{"compound": "monoclinic hafnium dioxide", "space_group": "P2_1/c, #14", "system": "defect pair of an In-on-Hf substitution and a vacancy on the O sublattice, q = -1, 3-fold coordinated O site, host O–Hf bond lengths 2.04–2.14 Å", "method": "r²SCAN", "remark": "such values missed their lab check", "initial-state O 1s binding-energy shift from the perfect crystal (one atom 2.4 Å from the defect's centre) [eV]": -0.46, "initial-state O 1s binding-energy shift from the perfect crystal (one atom 2.5 Å from the defect's centre) [eV]": -0.46, "initial-state O 1s binding-energy shift from the perfect crystal (one atom 2.6 Å from the defect's centre) [eV]": -0.30, "initial-state O 1s binding-energy shift from the perfect crystal (one atom 2.7 Å from the defect's centre) [eV]": -0.44, "initial-state O 1s binding-energy shift from the perfect crystal (one atom 2.9 Å from the defect's centre) [eV]": -0.01, "initial-state O 1s binding-energy shift from the perfect crystal (one atom 3.0 Å from the defect's centre, the 3rd highest in value of 3 sorts there) [eV]": -0.10}